Computed values

When Ni4GeSi3 (space group Pm) is calculated with DFT (PBEsol), the density of states within about 0.4 eV of the Fermi energy is 0.305 states/eV per atom.
We ran DFT (PBEsol) on a Cl atom occupying a S lattice site (ClS) (site 2 of 2) in trigonal Nb2BiSbS4 (space group P-3m1, No. 164) (1 out of 16) (remark: doubtful: it includes the strain energy of another functional's geometry) and found that its substitution energy E_sub is 0.29 eV.
We ran PBE+D3(BJ) on the (100) surface of Ga2AlAs2Sb (space group I-4m2) (4.2 Å film) (remark: doubtful: it includes the strain energy of another functional's geometry) and found that its specific surface energy is 0.65 J/m².
When neutral Sc on the Al site (ScAl) (site 2 of 2) in monoclinic Al2InSc3N6 (space group C2, No. 5) (36-atom supercell, referenced to the pure elements) is calculated with DFT (PBEsol), the defect formation energy is -1.54 eV.
When a sheet of WSTe (space group R3m) (4 layers) is calculated with DFT-LDA (remark: doubtful), the work function Φ is 3.30 eV.
When neutral P on the Hf site (PHf) in TiP-type hafnium phosphide (in the hafnium-rich limit, using a cell of 32 atoms) is calculated with PET-OMat-S (machine-learned potential), the defect formation energy is 6.40 eV.
We ran DFT (PBEsol) on a C atom occupying a N lattice site (CN) in alpha-LiH2N (12.5% C substitution) (remark: doubtful: two programs disagree under PBEsol) and found that its largest single-site spin moment (m_max) is 0.394 μB.
When orthorhombic FeLiF4 (space group Cmmm, No. 65) is calculated with PBE+U (remark: not the ground state), the largest single-site spin moment (m_max) is 4.262 μB.